r2SCAN+rVV10 predicts that the band of the O-H stretch of OH bonded to Si (2 modes per cell) at the reacting site before the step O-H* + Mo(NtBu)2(NMe2)2 → O-Mo(NtBu)2(NMe2)* + HNMe2 on α-cristobalite SiO$_{2}$(101) with a single-silanol density of 4.9 nm⁻² (1.6 nm² cell) (remark: such values missed their lab check in r2SCAN+rVV10) has a harmonic band position averaged over modes with intensities as weights of 3773 cm^-1, a fundamental frequency in the Morse oscillator model of 3582 cm^-1 and a ν̃_harm with H replaced by ²H of 2748 cm^-1.
rev-vdW-DF2 gives the band of the bend of SiH bonded to three Si (4 modes per cell) at the reacting site after the step SbH3(g) → SbH2* + H* (at two bonded surface atoms (bare Si and bare Si)) on otherwise H-covered Si(110) (1.3 nm² cell) (remark: the product may have lower forms) a harmonic band position averaged over modes with intensities as weights of 607 cm^-1.
RPBE at r2SCAN's lattice predicts that the $\mathrm{C_{Si}}$-$\mathrm{Mg_{Si}}$ associate in β-Si$_{3}$N$_{4}$ (space group No. 176) (charge 0, C1 symmetry, local vibrational mode: the 3rd highest of 4 found about its light atoms, mostly of atoms other than the defect's C, in a phonon gap) (remark: its lab check passed, but had no case like this; further local modes may be missing) has a ν$_{harm}$ of 783 cm^-1.
HSE06 at r2SCAN's lattice predicts that Mg on Hf's site in monoclinic HfO2 (space group P21/c) (charge 0, C1 symmetry, local vibrational mode: the only one, mainly a stretch of O-O) (remark: its lab check passed, but had no case like this; may lie within the host's longitudinal optical band) has a ν$_{harm}$ of 944 cm^-1.
r²SCAN predicts that the $\mathrm{As_{Ga}}$-$\mathrm{C_{As}}$ associate in ZB GaAs (charge -1, C3v symmetry, local vibrational mode: the 2nd highest of 2) (remark: the cell may be too small) has a ν$_{harm}$ of 446 cm^-1, a harmonic vibrational frequency (64-site supercell, single k-point) of 449 cm^-1 and a vibrational frequency in the harmonic approximation with the defect's C labelled as ¹³C rather than ¹²C of 429 cm^-1.
HSE06 at r2SCAN's lattice predicts that the $\mathrm{S_{C}}$-$\mathrm{H_{i}}$ associate in 4H-SiC (space group No. 186) (4H polytype, charge +1, Cs symmetry, local vibrational mode: the 3rd highest of 3) has a ν$_{harm}$ of 1314 cm^-1.
HSE06 at r2SCAN's lattice gives C on O's site in α-Al2O3 (space group R-3c) (charge -2, C1 symmetry, local vibrational mode: the highest of 2) (remark: its lab check passed, but had no case like this) a ν$_{harm}$ of 1012 cm^-1.
HSE06 at r2SCAN's lattice gives Sc on Al's site next to interstitial H in wurtzite AlN (space group P63mc) (charge -1, Cs symmetry, local vibrational mode: the 3rd highest of 3) a ν$_{harm}$ of 1291 cm^-1.
r²SCAN gives $\mathrm{H_{i}}$ in zinc blende SiGe (an ordered alloy, charge -1, C3v symmetry, local vibrational mode: the highest of 3, mainly a stretch of Si-H) (remark: rough, as the stretch pulls hard on its neighbours) a ν$_{harm}$ of 1434 cm^-1, a harmonic vibrational frequency (64-site supercell, single k-point) of 1511 cm^-1 and a harmonic vibrational frequency of the deuterated defect (H → D) of 1025 cm^-1.
PBEsol gives the band of the torsion of OH bonded to Ga (mixed with the Ga-O stretch of OH bonded to Ga; torsion of OH2 bonded to Ga; the highest in wavenumber of 4 such; one mode per cell) on (0001) surface of GaN with three quarters of the outermost gallium atoms bonded to OH and the remainder to H$_{2}$O (1.0 nm² cell) (remark: the slab has an unscreened polarization field) a ν̃_harm of 679 cm^-1.
ωB97X-D3(BJ) gives gaseous ReF3 (name: rhenium trifluoride) a harmonic normal-mode frequency no. 1 of 6 counted from the lowest of 170 cm^-1, a harmonic normal-mode frequency no. 2 of 6 counted from the lowest of 172 cm^-1, a harmonic normal-mode frequency no. 3 of 6 counted from the lowest of 173 cm^-1, a harmonic normal-mode frequency no. 4 of 6 counted from the lowest of 731 cm^-1, a harmonic normal-mode frequency no. 5 of 6 counted from the lowest of 731 cm^-1 and a harmonic normal-mode frequency no. 6 of 6 counted from the lowest of 735 cm^-1.